First-principles data

| Crystal | Symmetry | Theory | Shear modulus [GPa] | Young's modulus [GPa] | Poisson ratio | Density [g/cm³] | Hydrostatic bulk modulus [GPa] | Universal anisotropy index |
|---|---|---|---|---|---|---|---|---|
| Ca2AuZn4Ga3 | #115 | r²SCAN | 25.9 | 69.1 | 0.33 | 6.53 | 67.7 | 0.31 |